Simulation summary

At the PET-OMat-S (machine-learned potential) level, BeCu2GeS4 (space group I-4) shows a compression modulus of 81 GPa.
According to PBEsol, Cd3SbCl3 (space group Pm, monoclinic) has a lowest Γ-point phonon frequency excluding acoustic modes (imaginary reported as negative) of 23.00 1/cm.
According to MACE-MPA-0 (machine-learned potential), Ni6ZnSn (space group P-6m2, hexagonal) has an elastic constant C44 of 57.97 GPa, a Poisson's ratio (Voigt–Reuss–Hill average) of 0.324, a vL (polycrystal) of 5.278 km s⁻¹, an isotropic aggregate VS of 2.694 km s⁻¹ and a Debye temperature derived from elastic moduli of 390.0 K.
At the HSE06 level, In3GaSb4 (space group P4/mmm, tetragonal) shows a calculated band gap of 0.00 eV.
At the r2SCAN level, rock-salt neptunium monosulfide shows a magnetic moment of 2.10 μ_B/atom.
At the HSE06 level, Hg5PbS3Se3 (space group P3m1, trigonal) shows a calculated smallest direct gap of 0.532 eV.
According to PBEsol, Zr2WSi2 (space group P4/mbm, tetragonal) (under biaxial strain of +2.4% in the (001) plane, other dimensions fixed) has a density of states within about 0.2 eV of the Fermi energy of 0.344 states/eV per atom, a strain-induced change in total energy of 25.56 meV per atom and a mean in-plane stress σ∥ (positive = tensile) of 9.967 GPa.
According to SCAN+rVV10, V2SSe3 (space group Pmn21) (on the lattice of Sn2SSe3) has a magnetic moment of 0.38 μ_B/atom.
According to r2SCAN, MgCoAgIn (space group P-42m) has a density of states within about 0.4 eV of the Fermi energy of 0.356 states/eV per atom, a spin polarization near the Fermi level of -15.49 % and a maximum local spin moment of 1.776 μB.
At the r2SCAN level, FeCo2Ga4 (space group I4/mmm, tetragonal) (+1.2% (001) biaxial strain) (remark: doubtful) shows a magnetic moment of 0.03 μ_B/atom.
According to HSE06+D3, C16H10ZnN4O2 (space group P-1, triclinic) ([100] axis strained uniaxially by +1.2%) has a cell length a of 3.910 Å, a b-axis length of 8.356 Å, a cell length c of 10.42 Å, a crystallographic density Dx of 1.784 g/cm3, an average distance from each atom to its closest neighbor of 1.194 Å and a minimum distance from H to its nearest neighbors of 1.081 Å.
At the PBEsol level, Ba4Cu2Au (space group P1, triclinic) (P1 site ordering) shows an atomic volume of 36.5 Å3/atom.